Within r2SCAN+rVV10, Al4In6Cd5S20 [I-4, no. 82] is found to have a magnetic moment per atom of 0.00 μB/atom.
Within r2SCAN, Al2Nb4C3 [P6_3/mmc, no. 194] is found to have a magnetic moment per atom of 0.00 μB/atom.
VTi3C4 [R-3m, no. 166] was studied in r2SCAN, where its magnetic moment per atom equals 0.00 μB/atom.
PbCdZn4BeIn8Se20 [P1] was studied in r2SCAN+rVV10, where its magnetic moment per atom equals 0.00 μB/atom.
Sr3LuB3O9 [P6_3mc, no. 186] was studied in HSE06, where its magnetic moment per atom equals 0.00 μB/atom.
Al2InScO6 [P2_1/m, no. 11] was studied in r2SCAN, where its magnetic moment per atom equals 0.00 μB/atom.
V2HgTeO8 [P2_1/c, no. 14] was studied in r2SCAN, where its magnetic moment per atom equals 0.00 μB/atom.
Ti6V8O28BP [P1, no. 1] was studied in r2SCAN+U, where its magnetic moment per atom equals 0.00 μB/atom.
ThPd8 [I4/mmm] was studied in r2SCAN, where its magnetic moment per atom equals 0.00 μB/atom.
Within PBEsol, CaB2C2 [P4/mbm, no. 127] is found to have a magnetic moment per atom of 0.00 μB/atom.
Within r2SCAN+rVV10, Th2CBi2 [R-3m, no. 166] is found to have a magnetic moment per atom of 0.00 μB/atom.
Within r2SCAN, Sc4Ge3Se [Cmcm, no. 63] is found to have a magnetic moment per atom of 0.00 μB/atom.
Within r2SCAN, Au11AgCu10Pd2 [P4mm, no. 99] is found to have a magnetic moment per atom of 0.00 μB/atom.
Within r2SCANh, SrSnAs2 [Fdd2] is found to have a magnetic moment per atom of 0.00 μB/atom.
CdCa2O3 [C2/m, no. 12] was studied in r2SCAN, where its magnetic moment per atom equals 0.00 μB/atom.
Within r2SCAN, AlOsTaGe [P4/nmm, no. 129] is found to have a magnetic moment per atom of 0.00 μB/atom.
InCdLiS3 [Cm, no. 8] was studied in HSE06+D3, where its magnetic moment per atom equals 0.00 μB/atom.
Within r2SCAN0, Sr16LaZr7O32 [P-1] (remark: the magnetic order is undecided) is found to have a magnetic moment per atom of 0.02 μB/atom.
Within LDA, ZnCu2Ca2SrSi3 [Cmcm, no. 63] is found to have a magnetic moment per atom of 0.00 μB/atom.
Within r2SCAN, Be12Cd3PoTe14 [Imm2, no. 44] is found to have a magnetic moment per atom of 0.00 μB/atom.
Ra2PdHO2 [Immm] was studied in r2SCAN+rVV10, where its magnetic moment per atom equals 0.00 μB/atom.
Within r2SCAN, Ag2BaSiSe2S2 [C2, no. 5] is found to have a magnetic moment per atom of 0.00 μB/atom.
Within r2SCAN, In3Pt [Cmcm, no. 63] is found to have a magnetic moment per atom of 0.00 μB/atom.
Ti2RhGaLi2O8 [P4_32_12, no. 96] was studied in r2SCAN, where its magnetic moment per atom equals 0.00 μB/atom.
LiBiMgMoO6 [Pnma] was studied in r2SCAN, where its magnetic moment per atom equals 0.00 μB/atom.
Rh4CsGe2As [P4/nmm, no. 129] was studied in PBEsol, where its magnetic moment per atom equals 0.00 μB/atom.
Within r2SCAN, K4Cu2Te2S [I-42m] is found to have a magnetic moment per atom of 0.00 μB/atom.
GaCuNiGe [Pmc2_1, no. 26] was studied in r2SCAN, where its magnetic moment per atom equals 0.00 μB/atom.
Ir3O [P-3] was studied in SCAN (remark: the magnetic order is undecided), where its magnetic moment per atom equals 0.11 μB/atom.
Hg2Be2AuAlTe6 [C2] was studied in r2SCAN+rVV10, where its magnetic moment per atom equals 0.00 μB/atom.
Mo3Ga2Cs3Te7 [C2/m, no. 12] was studied in r2SCAN+rVV10, where its magnetic moment per atom equals 0.00 μB/atom.
Cs2K2MgIn2As4 [Pccm] was studied in r2SCAN+rVV10, where its magnetic moment per atom equals 0.00 μB/atom.